DFT results

Crystal, Symmetry, System, Theory, Remark, Result
pristine Cu(111), -, "Si atom (bonded to N and 3 C) of intact adsorbed SiMe3(NH2), coverage = 1.14/nm2", r²SCAN ΔSCF on r²SCAN+rVV10 geometries, not checked against measurements, "initial-state part of the Si 2p3/2 shift (relative to Si bonded to N and 3 C in gaseous SiMe3(NH2), after adding the adsorbate-free surface's work function) 1.71 eV"
cubic BN, -, "substitutional Zn on the B site, charge 0, spin 1/2, about C3v symmetry, nucleus: N with 4 B at 1.55 to 1.57 Å, 5.36 Å from the atom with the most spin, mean of 3 alike", HSE06, -, atomic p spin population ρp (PAW sphere) 0.010 electrons
Si(001)–SiO2 interface subjected to a biaxial compression of 1.5%, -, Si atom (bonded to 4 O at 1.59 to 1.64 Å; 4.6 Å from the defect's centre; 5.4 Å into the amorphous SiO2 from the other interface) at interstitial H (charge +1; 4.8 Å into the amorphous SiO2 from the interface) in a stack, PBEsol ΔSCF on HSE06 geometries, atoms' shifts narrowly missed their lab check; one small model of the interface; the frozen core made Si's shifts 12% too large in test molecules, "EB(Si 2p, with defect) − EB(Si 2p, same atom without defect) 0.64 eV; contribution of initial-state effects to the silicon 2p XPS shift compared with the same atom without the defect 0.67 eV; final-state contribution to the Si 2p core-level shift relative to the same atom without the defect -0.03 eV"
low quartz (SiO2), -, "substitutional S on the O site next to substitutional As on the Si site, charge 0, spin 1/2, about C1 symmetry, nucleus: O with 1 Si at 1.63 Å and 1 As at 1.75 Å, 3.2 Å from the atom with the most spin", HSE06, -, smallest-magnitude principal value of the ¹⁷O hyperfine tensor -18.9 MHz; ¹⁷O A-tensor eigenvalue of intermediate magnitude -20.2 MHz; ¹⁷O HFC principal value Aii (greatest in magnitude) -34.7 MHz; core-polarization contribution to the ¹⁷O isotropic hyperfine coupling constant 2.75 MHz
Si2N2O on Si(001), -, "Si dangling bond (backed by three Si, a centre of the Pb family) with N in place of the Si near the interface, 0.9 Å into the Si from interface 1", HSE06, one site in one model; a metastable level; the defect moves or rebonds away from this site; a nearby site is lower; a lower state of another sort isn't counted; this method missed its lab check, defect level (+2/+1) above EV of silicon 0.95 eV
amorphous In-Ga-Zn oxide (In:Ga:Zn = 3:1:2), -, "Zn atom (bonded to 5 O; 3.16 Å from the defect) at an O vacancy holding one H (charge -1; as H on metal; the missing O was bonded to 3 In; nearest metals In at 1.9 Å, In at 2.2 Å, In at 2.2 Å, Zn at 3.5 Å and Zn at 3.5 Å)", HSE06 on r²SCAN geometries, "such values missed their lab check; a learned potential made the glass; it may ionize in a larger cell; metals trap two of the electrons, and in HSE06 such forms are almost never as stable as charge +1; includes a lasting rearrangement of the glass; the sign means little, as η is near 1", nuclear quadrupole coupling constant C_Q of ⁶⁷Zn 7.3 MHz
rhombohedral LaAlO3, R-3c, Ru at an interstitial site, HSE06, a lower state may be missing; less sure for a partly filled d or f shell; r2SCAN misplaces the host's 4f levels; the host's gap may be too narrow; this method missed its lab check, (+/0) charge transition level above the VBM 2.95 eV; donor ionization energy (+/0) 2.52 eV
HfF4(-111) surface, -, "reaction Hf* + 4 F* + 2 Hacac(g) → Hf vacancy + HfF2(acac)2(g) + 2 HF(g) at a top Hf atom (originally bonded to 6 F), 1.78 nm² supercell", ωB97M-V//r²SCAN+rVV10, r2SCAN+rVV10 missed its lab check on which materials etch, ΔE_rxn per atom removed (overall reaction) 2.19 eV